Simulation summary

We ran r²SCAN on an In atom (neighbours O at 2.05, 2.09, 2.15 and 2.40 Å; nearest metal Ga at 2.89 Å; 1.83 Å from the defect) at an O vacancy (charge +1; the missing O was bonded to 1 In and 2 Ga; nearest metals Ga at 1.7 Å, In at 1.8 Å, Ga at 2.5 Å, Zn at 3.4 Å and In at 3.4 Å) in a-InGaZnO₄ at a low density of 5.53 g/cm³ (remark: a learned potential made the glass; this form is never the stable one in HSE06) and found that its net s spin on the atom (in its PAW sphere) is 0.039 electrons, its net p spin on the atom (in its PAW sphere) is 0.047 electrons and its net d spin on the atom (in its PAW sphere) is 0.019 electrons.